Formula & Case & Method & Remark & Result \\
\hline
hydrogen-terminated Si$_{0.5}$Ge$_{0.5}$ (100)-(2×1) with singly capped dimer atoms, modified by adding 1.6 × 10¹⁴ cm⁻² of HCl & recoil ejection of SiH2 from the surface, kick along the outward normal to the group SiH2 as a whole, which has 1 Si-Si and 1 Si-Ge bonds to the surface and whose Si lies 1.87 Å below the highest atom, 1.22 nm² cell at 0 K & PBEsol on r2SCAN geometries & not checked against measurements & ΔE for removal of neutral SiH$_2$ to infinity (all atoms frozen) 4.87 eV \\
clean Si(100)-p(2×2) buckled-dimer surface after addition of 0.8 HBr per nm² & recoil ejection of Br from the surface, Br knocked outward at 0° to the surface normal, no atom higher, 1 Br-Si bond to the substrate, 1.18 nm² supercell at 0 K & r2SCAN meta-GGA & this method missed its lab check on differences between elements' cohesive energies & energy cost of removing a neutral bromine atom with all atomic positions fixed 3.64 eV \\
β-Si3N4(0001) with 6.0 Si-H and 6.0 NH per nm² & recoil ejection of H from the surface, kick along the outward normal to the H atom, which has 1 H-Si bond to the surface and is outermost, 1.50 nm² cell at 0 K & r2SCAN+rVV10 on r2SCAN geometries & not checked against measurements & energy cost of removing a neutral hydrogen atom with all atomic positions fixed 4.10 eV \\
α-cristobalite SiO2(101) with 4.9 single silanols per nm², then modified (added HCl: 3.7 per nm²) & recoil ejection of HCl from the surface, kick along the outward normal to the group HCl as a whole, which has no covalent bonds to the surface and whose Cl is outermost, 1.63 nm² cell at 0 K & HSE06 on r2SCAN geometries & not checked against measurements & ΔE for removal of neutral HCl to infinity (all atoms frozen) 0.69 eV \\